Simulation summary

When an isolated neutral Fe–Hg atom pair (lowest electronic state found, relative to the separated-atom limit) is calculated with scalar-relativistic r2SCAN (remark: not checked against measurements), the interatomic potential at 0.8 Å is 446.9 eV, the interatomic potential at 0.9 Å is 272.2 eV, the interatomic potential at 1 Å is 172.4 eV, the interatomic potential at 1.1 Å is 111.5 eV, the interatomic potential at 1.2 Å is 73.26 eV and the interatomic potential at 1.3 Å is 48.84 eV.
When an isolated neutral N–Fe atom pair (lowest electronic state found, relative to the separated-atom limit) is calculated with scalar-relativistic Hartree-Fock (remark: not checked against measurements), the interatomic potential at 0.9 Å is 35.11 eV, the interatomic potential at 1 Å is 21.85 eV, the interatomic potential at 1.1 Å is 14.34 eV, the interatomic potential at 1.2 Å is 9.317 eV, the interatomic potential at 1.3 Å is 6.119 eV and the interatomic potential at 1.4 Å is 4.113 eV.
When an isolated neutral Kr–Os atom pair (lowest electronic state found, relative to the separated-atom limit) is calculated with scalar-relativistic MP2 (remark: not checked against measurements; lacks spin-orbit coupling, which matters here; less sure, as one determinant describes the pair poorly), the interatomic potential at 2 Å is 3.601 eV.
We ran scalar-relativistic Hartree-Fock on an isolated neutral Ti–Mn atom pair (lowest electronic state found, relative to the separated-atom limit) (remark: not checked against measurements) and found that its interatomic potential at 0.2 Å is 10305.0 eV, its interatomic potential at 0.25 Å is 6368.3 eV, its interatomic potential at 0.3 Å is 4081.8 eV, its interatomic potential at 0.35 Å is 2732.1 eV, its interatomic potential at 0.4 Å is 1911.1 eV and its interatomic potential at 0.45 Å is 1391.7 eV.